Q: What does N12 give for Bi₂S₂Te [#12]?
A: The average electron effective mass is 0.18 m_e.

Q: What does DFT-LDA give for YTlGeI₆ [#149]?
A: The average electron effective mass is 0.63 m_e.

Task: estimate the SG4 result for YScV₂O₈ [#119].
Answer: average electron effective mass 1.10 m_e

Q: What does LMBJ give for MgZn₂WO₆ [#146]?
A: The average electron effective mass is 2.47 m_e.

Task: estimate the LDA+U result for KFeO₆Cl [#149] (remark: doubtful).
Answer: average electron effective mass 3.17 m_e

Q: What does rVV10 give for Sb₄Se₄Br₃Cl [#8]?
A: The average electron effective mass is 0.39 m_e.

Q: What does mBEEF give for K₂InCl₅ [#5]?
A: The average electron effective mass is 0.75 m_e.

Task: estimate the DFT (r2SCAN) result for CaGeTe₂ [#123].
Answer: average electron effective mass 0.09 m_e

Task: estimate the DFT-LDA result for BaSr₂CaS₄ [#65] (remark: doubtful).
Answer: average electron effective mass 0.40 m_e

Q: What does DFT (r2SCAN) give for Ga₅P₂AsBi₂ [#5] (remark: doubtful: the gap is so narrow that the bands may be inverted)?
A: The average electron effective mass is 0.02 m_e.

Task: estimate the DFT (PBEsol) result for RbSnSb [#160] (remark: doubtful: the gap is so narrow that the bands may be inverted).
Answer: average electron effective mass 0.08 m_e

Task: estimate the DFT (PBEsol) result for Cd₅HgZn₂Te₈ [#156].
Answer: average electron effective mass 0.04 m_e

Q: What does TASK give for YGaSe2 [R-3m]?
A: The average electron effective mass is 0.63 m_e.

Q: What does revTPSS give for SrBa₃S₄ [#123] (remark: doubtful)?
A: The average electron effective mass is 0.44 m_e.

Q: What does DFT (PBEsol) give for NaMgBO₃ [#2]?
A: The average electron effective mass is 0.48 m_e.

Task: estimate the WC result for LiHfIrGe [#216].
Answer: average electron effective mass 0.32 m_e

Task: estimate the AK13 result for MgHgZn₂Se₄ [#121].
Answer: average electron effective mass 0.26 m_e

Q: What does DFT (r2SCAN) give for KScIn₂I₅Cl [#1] (remark: doubtful)?
A: The average electron effective mass is 2.63 m_e.

Task: estimate the DFT (r2SCAN) result for CsH2As [C2].
Answer: average electron effective mass 0.76 m_e

Q: What does DFT (r2SCAN) give for Cs2TeCl4Br2 [I4/mmm]?
A: The average electron effective mass is 0.59 m_e.

Q: What does AM05 give for Zn₅SSe₃Te [#44]?
A: The average electron effective mass is 0.11 m_e.

Task: estimate the HISS result for K₃LuBrCl₅ [#1].
Answer: average electron effective mass 0.45 m_e

Q: What does DFT (PBEsol) give for Sc₂In₃N₅ [#44]?
A: The average electron effective mass is 0.25 m_e.

Q: What does hybrid DFT (HSE06) give for CaInCrF₆ [#149]?
A: The average electron effective mass is 1.61 m_e.